First-principles data

## C-type Y<sub>2</sub>O<sub>3</sub>, substitutional nickel on the yttrium site, charge -1, spin 1, on the Y site with 6 O at a mean 2.28 Å, about S6 symmetry, nucleus: Ni with 6 O at 2.24 Å, part of the defect and with the most spin
DD-PBE0 on HSE06 geometries results
remark: transition-metal guests' couplings missed their lab check; much of the isotropic part may be the PAW potential's error; the orbital term is left out, and may be large
isotropic ⁶¹Ni hyperfine coupling a: 75.0 MHz